cobalt orthogermanate (R-3m, #166), (01-12) surface plane, outermost layer Co2O4, subsurface Ge, from the bulk band edges by r2SCAN+U => CBM depth below vacuum 3.64 eV
Zn4(P2S6)3 (C2/m, #12), H interstitial defect (H_i) by DD-RSH-CAM => transition level ε(+1/−1) measured from the VBM 2.17 eV, transition level ε(+1/−1) measured down from the CBM 1.35 eV
La5Ge3 (P63/mcm, #193), (10-11) surface plane, outermost layer La, subsurface Ge by DFT-r2SCAN => E_surf 0.89 J/m²
Ga1.5As0.5O3 (C2/m, #12), random substitutional alloy by DFT-HSE06 (remark: The cell didn't keep the structure that is given, since its atoms moved up to 1.1 Å from their sites, so its values are those of a distorted form) => theoretical E_g 3.30 eV